Simulation summary

When the (110) surface of HfSi2O6 [C2/c] (outermost layer O, subsurface HfO) is calculated with r2SCAN, the offset of occupied surface levels above the VB edge is 0.33 eV, the surface LUMO depth below the bulk conduction band minimum is 0.48 eV and the direction-averaged surface stress (tensile positive) is 2.3 N/m.
We ran r2SCAN on the (001) surface of SrCuScTe2S [Cmcm] (outermost layer half a layer of SrCuS, subsurface Te) and found that its offset of occupied surface levels above the VB edge is 0.13 eV and its direction-averaged surface stress (tensile positive) is 0.2 N/m.
When the (10-14) surface of LiSbF6 [R-3] (outermost layer F, subsurface F) is calculated with r2SCAN, the offset of occupied surface levels above the VB edge is 0.78 eV and the direction-averaged surface stress (tensile positive) is 0.2 N/m.
We ran r2SCAN on the (100) surface of NaUO2(BO3) [Pbcm] (outermost layer Na, subsurface O) and found that its offset of occupied surface levels above the VB edge is 0.16 eV and its direction-averaged surface stress (tensile positive) is 0.0 N/m.
When the (001) surface of SrZnF4 [I41/a] (ending in 2 F over SrZn) is calculated with r2SCAN, the offset of occupied surface levels above the VB edge is 0.34 eV and the direction-averaged surface stress (tensile positive) is 0.4 N/m.
We ran r2SCAN+U+rVV10 on the (110) surface of C3H9F6N3O2V2 [P222_1] (outermost layer HF, subsurface HF and H2F) and found that its offset of occupied surface levels above the VB edge is 0.47 eV, its surface LUMO depth below the bulk conduction band minimum is 0.31 eV and its direction-averaged surface stress (tensile positive) is -0.1 N/m.
We ran r2SCAN+U on the (10-14) surface of rhombohedral CoZrF6 (outermost layer half a layer of F, subsurface half a layer of F and CoZrF2) and found that its offset of occupied surface levels above the VB edge is 0.27 eV, its surface LUMO depth below the bulk conduction band minimum is 0.58 eV and its direction-averaged surface stress (tensile positive) is 0.4 N/m.
We ran r2SCAN+U on the (01-12) surface of SrNi2(AsO4)2 [R-3] (outermost layer O, subsurface Ni) and found that its offset of occupied surface levels above the VB edge is 0.19 eV, its surface LUMO depth below the bulk conduction band minimum is 0.44 eV and its direction-averaged surface stress (tensile positive) is 0.9 N/m.
When the (11-20) surface of Na6MnO4 [P6_3mc] (outermost layer Na (out of NaO), subsurface O (out of NaO) and Na) is calculated with r2SCAN+U, the offset of occupied surface levels above the VB edge is 0.24 eV, the surface LUMO depth below the bulk conduction band minimum is 0.47 eV and the direction-averaged surface stress (tensile positive) is 0.1 N/m.
We ran r2SCAN on the (10-1) surface of Ca2Al2SiO7 [P2_1] (outermost layer O, subsurface AlO) and found that its offset of occupied surface levels above the VB edge is 0.88 eV and its direction-averaged surface stress (tensile positive) is 0.3 N/m.
We ran r2SCAN on the (11-1) surface of K2AgF4 [P21/c] (ending in KF over F, F, KF and 2 Ag) and found that its offset of occupied surface levels above the VB edge is 0.22 eV and its direction-averaged surface stress (tensile positive) is 0.0 N/m.
When the (100) surface of Na2CuP2O7 [C2/c] (outermost layer Na, subsurface O) is calculated with r2SCAN, the offset of occupied surface levels above the VB edge is 0.17 eV and the direction-averaged surface stress (tensile positive) is -0.8 N/m.
We ran r2SCAN on the (31-1) surface of BaC2 [C2/c] (outermost layer BaC2, subsurface BaC2) and found that its offset of occupied surface levels above the VB edge is 0.47 eV and its direction-averaged surface stress (tensile positive) is 0.1 N/m.
We ran r2SCAN on the (011) surface of Al2(B3O7)(OH) [Pnma] (ending in Al over H) and found that its offset of occupied surface levels above the VB edge is 1.19 eV and its direction-averaged surface stress (tensile positive) is 1.7 N/m.
We ran r2SCAN+U on the (110) surface of spinel ZnFe2O4 [Fd-3m] (ending in half a plane of O over half a plane of Fe, half a plane of O and ZnFeO2) and found that its offset of occupied surface levels above the VB edge is 0.45 eV and its direction-averaged surface stress (tensile positive) is -0.6 N/m.
We ran r2SCAN on the (111) surface of Ca3ZnO4 [P4/mmm] (outermost layer half a layer of CaO, subsurface CaO and ZnO) and found that its offset of occupied surface levels above the VB edge is 0.42 eV and its direction-averaged surface stress (tensile positive) is 0.3 N/m.
We ran r2SCAN on the (110) surface of titanite-type CaSi2O5 [C2/c] (outermost layer O, subsurface CaSi) and found that its offset of occupied surface levels above the VB edge is 0.88 eV, its surface LUMO depth below the bulk conduction band minimum is 0.34 eV and its direction-averaged surface stress (tensile positive) is 3.3 N/m.
We ran r2SCAN+rVV10 on the (010) surface of C6H12Ga4O18P6 [P-1] (ending in Ga over O) and found that its offset of occupied surface levels above the VB edge is 0.62 eV, its surface LUMO depth below the bulk conduction band minimum is 0.56 eV and its direction-averaged surface stress (tensile positive) is 0.2 N/m.
When the (110) surface of BaSrCu2O4 [Amm2] (outermost layer BaSrCu2O4, subsurface BaSrCu2O4) is calculated with r2SCAN, the offset of occupied surface levels above the VB edge is 0.17 eV, the surface LUMO depth below the bulk conduction band minimum is 0.42 eV and the direction-averaged surface stress (tensile positive) is 1.2 N/m.
When the (110) surface of Mg2NiTa2O8 [C2/c] (outermost layer O, subsurface O) is calculated with r2SCAN+U, the offset of occupied surface levels above the VB edge is 0.19 eV, the surface LUMO depth below the bulk conduction band minimum is 0.47 eV and the direction-averaged surface stress (tensile positive) is 0.3 N/m.
We ran r2SCAN on the (01-12) surface of Ba3(AsO4)2 [R-3m] (outermost layer O, subsurface Ba) and found that its offset of occupied surface levels above the VB edge is 0.67 eV, its surface LUMO depth below the bulk conduction band minimum is 0.17 eV and its direction-averaged surface stress (tensile positive) is 1.1 N/m.
We ran r2SCAN on the (210) surface of La2HfO5 [Pnma] (outermost layer 3 O, subsurface 2 O) and found that its offset of occupied surface levels above the VB edge is 0.20 eV, its surface LUMO depth below the bulk conduction band minimum is 0.19 eV and its direction-averaged surface stress (tensile positive) is 1.5 N/m.
When the (10-10) surface of La3AgSiS7 [P6_3] (outermost layer S, subsurface S and La) is calculated with r2SCAN, the offset of occupied surface levels above the VB edge is 0.28 eV and the direction-averaged surface stress (tensile positive) is 0.4 N/m.
We ran r2SCAN on the (10-11) surface of Al2(SeO3)3 [P63/m] (ending in half a plane of O over Se) and found that its offset of occupied surface levels above the VB edge is 0.27 eV and its direction-averaged surface stress (tensile positive) is 0.6 N/m.